Calculated properties

freestanding monolayer 2H-WS2 with CF at the S site by r2SCAN+rVV10 => favored charge state with the Fermi energy at the gap centre -1 e
hydrolysis of the Si–O bond in SiF3-OHf(OH)3 (hafnium silicate cluster model) by water in aqueous solution, +3 explicit H2O, pure H2O, associative by LC-ωPBE-D3(BJ)/SMD//B3LYP-D4 (remark: this method missed its lab check; includes the metal's uptake of water; the metal may hold too few waters; forms with a further bridge, which can be much lower, were left out) => relative free energy ΔG of the adduct INT3 at 25 °C with the separated reactants as reference -35.5 kJ mol⁻¹, relative Gibbs energy of intermediate 4 (adduct, 25 °C, separated reactants taken as zero) -27.9 kJ mol⁻¹, Gibbs free energy of the fifth transition state (Si–O bond cleavage) relative to the separated reactants at 25 °C -8.0 kJ mol⁻¹, ΔG of the product complex vs. separated reactants (25 °C) -47.6 kJ mol⁻¹
C_O with added F near the a-HfO2/a-InGaZnO4 interface, a-InGaZnO4 side of interface 1, d = 6.1 Å by HISS (remark: one site in one model; a metastable level in HSE06; includes a wider rearrangement of the stack; the same calculation in HSE06 missed its lab check) => +4/+3 CTL referenced to the VBM of amorphous InGaZnO4 1.22 eV
atomic H adsorbed on Al/Sc-terminated Al3Sc(111) precovered with 10.3 Sc per nm², 1.16 nm² cell by optB88-vdW//rev-vdW-DF2 (remark: the same calculation in rev-vdW-DF2 missed its lab check on clean surfaces; the program warned about an electronic state) => reaction energy of formation from gaseous H2 -1.09 eV, change in E_ads with respect to the pristine surface (positive = less strongly bound) -0.65 eV
CH3CCHNCH3 on θ-CuAl2(101), Al/Cu termination by RPBE//rev-vdW-DF2 (remark: the same calculation in rev-vdW-DF2 missed its lab check; the surface itself rearranges) => energy of formation from CH4(g), NH3(g) and H2(g) 5.04 eV
a-InGaZnO (In:Ga:Zn = 1:4:1), O atom (bonded to 3 Ga and 1 Zn at 1.91 to 2.17 Å), defect-free, melt-quenched sample 7 by HSE06 on r2SCAN geometries (remark: such values missed their lab check; a learned potential made the glass) => ¹⁷O quadrupolar coupling constant C_Q -1.57 MHz
TaI5* → TaI4* + I* on Al-terminated Al3Ta(110) with 17.2 Al/nm² preadsorbed, 1.4 nm² surface supercell by r2SCAN+rVV10//rev-vdW-DF2 (remark: the same calculation in rev-vdW-DF2 missed its lab check on clean surfaces' barriers; the top lies below the separated reactants or products) => apparent activation energy relative to the gas-phase reactant -2.03 eV, ΔΔE_TS (covered − clean, each vs. gas phase) 0.49 eV
zinc-blende GaP, Si atom occupying a P lattice site, charge 0, spin 1/2, about Cs symmetry, nucleus: P with 4 Ga at 2.36 to 2.37 Å, 3.88 Å from the atom with the most spin, mean of 2 alike by DD-PBE0 on HSE06 geometries (remark: probably depends on the cell's size; sensitive to the k-mesh) => spin-up minus spin-down electron count in the atom's Voronoi cell 0.045 electrons
CoSi2 (space group Fm-3m), fluorite-type structure, in shear on (110) along [001], other stresses relaxed by r²SCAN (remark: the structure may change to another form before the highest stress; past the first instability in r2SCAN) => lowest phonon frequency at 14.9% shear strain (small-supercell wavevectors, translational modes excluded, negative if imaginary) -1.57 THz, lowest phonon frequency at 17.5% shear strain (small-supercell wavevectors, translational modes excluded, negative if imaginary) -1.91 THz, lowest phonon frequency at 35% shear strain (small-supercell wavevectors, translational modes excluded, negative if imaginary) -2.83 THz
SiCl3OH(ads) → SiCl3(ads) + OH(ads) on Si-terminated WSi2(112) (tetragonal phase) precovered with 12.9×10¹⁴ O atoms/cm², 1.24 nm² surface supercell by optB88-vdW//rev-vdW-DF2 (remark: the same calculation in rev-vdW-DF2 missed its lab check on clean surfaces' barriers; the surface itself rearranges; it may split as it lands; may include a further rebuilding of the surface; only an estimate, as no saddle converged) => Ea from the adsorbed reactant 1.73 eV
zinc-blende ZnS, Pb atom occupying a Zn lattice site by r²SCAN => number of unpaired electrons (q = +2) 0.0, number of unpaired electrons (q = +1) 1, number of unpaired electrons (q = 0) 0.0, Pb local moment for q = +1 (PAW sphere) 0.13 μ_B
zinc-blende GaAs, interstitial Cl atom, charge +1, defect conc. 1E20 cm-3, w/o free-carrier scattering by r2SCAN + T-matrix and Boltzmann transport (remark: this method missed its lab check on dopants that give free carriers; the defect's scattering is probably a little low; rough, as an atom is too loosely held to be harmonic) => mean phonon-defect scattering rate at 0.5 THz (force-constant perturbation only) 0.025 ns⁻¹, mean phonon-defect scattering rate at 1 THz (force-constant perturbation only) 0.70 ns⁻¹, mean phonon-defect scattering rate at 1.5 THz (force-constant perturbation only) 31 ns⁻¹, mean phonon-defect scattering rate at 2 THz (force-constant perturbation only) 67 ns⁻¹, mean phonon-defect scattering rate at 3 THz (force-constant perturbation only) 52 ns⁻¹, mean phonon-defect scattering rate at 4 THz (force-constant perturbation only) 15 ns⁻¹
TiC (space group Fm-3m), Cl migration by the interstitial mechanism, at rest Cl takes a site of C and pushes that atom out by r2SCAN+rVV10 on rescaled r2SCAN geometries (remark: not checked against measurements; the lowest interstitial has a host atom off its site, which may take a high barrier to reach; the small cell strains the saddle, raising its energy; a lower path may have been missed) => migration energy for three-dimensional diffusion excluding zero-point energy 6.18 eV, Em for 3D diffusion (incl. r2SCAN ZPE) 6.16 eV
monoclinic ZrO2 (space group P21/c), Ta atom occupying a Zr lattice site next to an interstitial H atom, charge +1, spin 1/2, about C1 symmetry, nucleus: Zr with 7 O at 2.05 to 2.25 Å, 3.4 Å from the atom with the most spin by r2SCAN on HSE06 geometries (remark: this charge is never the stable one) => spin-up minus spin-down electron count in the atom's Voronoi cell 0.023 electrons
zero-bias MIM junction of FE ZrO2(001) (Pca2_1) with Ru(0001) on both sides, 8 cation planes thick, hcp Ru strained to fit the film, abrupt single-domain model, polarization counted from cubic fluorite, polarized from bottom to top, with one O moved from the film's outermost layer into the electrode at the bottom interface, one per 80 Å², neutral cell, planes counted from the interface that the polarization points away from by r2SCAN+rVV10 (remark: not checked against measurements; the electrode is strained by up to 5.5%) => ΔE_band relative to EF at cation plane no. 1 (defective − defect-free) -0.07 eV, ΔE_band relative to EF at cation plane no. 2 (defective − defect-free) -0.13 eV, ΔE_band relative to EF at cation plane no. 3 (defective − defect-free) -0.13 eV, ΔE_band relative to EF at cation plane no. 4 (defective − defect-free) -0.10 eV, ΔE_band relative to EF at cation plane no. 5 (defective − defect-free) -0.08 eV, ΔE_band relative to EF at cation plane no. 6 (defective − defect-free) -0.05 eV
aqueous cleavage of the Si-O bond of Si(CH2OH)(OH)2-OSiH3 (a cluster model of a low-k film or a silane's monolayer) by water (helped by H3PO4), 3 extra explicit H2O, [etchant] = 1 M, associative pathway by LC-ωPBE-D3(BJ)/SMD//B3LYP-D4 (remark: this method missed its lab check; in ωB97M-V/SMD it lies below a neighboring minimum, so is no barrier from that side; a structure keeps a stray imaginary mode) => ΔG‡(TS1) vs. separated reactants (Si–O formation + H transfer, 25 °C) 63.0 kJ mol⁻¹
ordered Hf0.5Zr0.5O2 (space group Pc), Sc atom occupying a Hf lattice site next to a Ti atom occupying a Hf lattice site, polar orthorhombic phase, Hf and Zr in alternate (001) planes, charge -1, atom: O with 1 Ti at 1.83 Å, 1 Zr at 2.23 Å and 1 Sc at 2.27 Å, 1.8 Å from the defect by PBEsol ΔSCF on r2SCAN geometries (remark: such values missed their lab check) => O 1s core-level shift relative to the same site in the perfect crystal -0.21 eV, ΔEB(O 1s) relative to the perfect-crystal O site average -0.44 eV
a shorted capacitor of polar (Pca21) Hf0.5Zr0.5O2 (111) between Pt(111) electrodes, 6 cation planes thick, ordered alloy, fcc Pt strained to fit the film, abrupt single-domain model, polarization counted from cubic fluorite, with 1/2 O added and 1/2 H added for each outermost cation at its top interface, polarized toward the top interface by r2SCAN+rVV10 (remark: not checked against measurements; an electrode reconstructed; an electrode reconstructed in the reference capacitor; includes any change in the interface's reconstruction) => interface hydroxylation energy vs. O2 and H2 at 0 K, without corrections -2.32 eV per OH added
c-In2O3, Mg atom occupying an In lattice site next to a Sn atom occupying an In lattice site, charge +1, spin 1/2, on the In site with 6 O at a mean 2.18 Å and the In site with 6 O at a mean 2.19 Å, about C1 symmetry, nucleus: In with 5 O at 2.09 to 2.19 Å, 2.6 Å from the atom with the most spin by r2SCAN on HSE06 geometries => quadrupolar coupling constant CQ of ¹¹⁵In -116 MHz, spin-up minus spin-down electron count in the atom's Voronoi cell -0.004 electrons
adsorbate-free rutile-type SnO2(110), ordered monolayer of the phosphonic acid C12H27O3P (R-PO(OH)2 → RPO3H* + H*, R = dodecyl, H* on a surface anion) by r2SCAN+rVV10 on rev-vdW-DF2 geometries (remark: not checked against measurements; sensitive to the slab's thickness; a small difference, which magnifies errors; at one density or more, not every molecule is bonded to the surface; at one density or more, a proton has passed between the heads, so the equation gives their average form) => ΔE_rxn per additional molecule for a coverage change from 3.11 to 4.66 nm⁻² (exothermic if negative) -2.2 eV
polar Pca2₁ ZrO2 containing Mg on 6.25% of cation sites together with compensating O-site vacancies on 3.12% of O sites, (001) layer under equibiaxial strain of +2%, one Zr30Mg2O62 special quasi-random cell, domain-wall-free switching with interchange of spacer and polar sublayers by r2SCAN+rVV10 => volume per cation site at the transition state 34.80 Å³, calculated bandgap (at the transition state) 4.21 eV
adsorbed Sb monomer on clean TaN(100) (cubic, distorted) by transition-state theory on RPBE with rev-vdW-DF2's prefactor (remark: the same calculation in r2SCAN+rVV10 missed its lab check on barriers; a soft, vacancy-free slab, unlike the real crystal) => single-path hopping rate in the second most favorable direction at 25 °C 91000 s⁻¹, single-path hopping rate in the second most favorable direction at 100 °C 2.5e+06 s⁻¹, single-path hopping rate in the second most favorable direction at 250 °C 1.1e+08 s⁻¹, single-path hopping rate in the second most favorable direction at 400 °C 9.1e+08 s⁻¹
ordered In0.25Al0.75P (space group P-43m), Ru atom occupying an In lattice site, ordered phase of the alloy by DD-RSH-CAM => shortest Ru–P bond length, q = +1 2.28 Å, displacement of Ru from the lattice site in charge state +1 0.02 Å, shortest Ru–P bond length, q = 0 2.30 Å, displacement of Ru from the lattice site in charge state 0 0.09 Å, shortest Ru–P bond length, q = -1 2.34 Å, displacement of Ru from the lattice site in charge state -1 0.00 Å
alpha-Al2O3 (space group R-3c), Rh atom occupying an Al lattice site, charge -1, spin 1/2, about C1 symmetry, nucleus: Al with 6 O at 1.82 to 2.03 Å, 2.76 Å from the atom with the most spin by r2SCAN on HSE06 geometries => e²qQ/h of ²⁷Al -1.82 MHz, spin-up minus spin-down electron count in the atom's Voronoi cell -0.001 electrons